First-principles data

formula  system  method  remark  log10 of the rate constant (s⁻¹) from the adsorbed state at 150 °C  log10 of the rate constant (s⁻¹) from the adsorbed state at 250 °C  log10 of the rate constant (s⁻¹) from the adsorbed state at 350 °C
fluorinated ZnO(10-10) in the wurtzite structure, 11.9×10¹⁴ F/cm²  ligand transfer F* + SiI(CH3)3 → I* + SiF(CH3)3, which hands I to a top Zn atom (originally bonded to 4 F and 1 O), 1.34 nm² cell  transition-state theory on r²SCAN+rVV10  this method missed its lab check on barriers; a higher saddle may lie on the way; the surface is metastable, as it has a lower form  7.8  8.8  9.4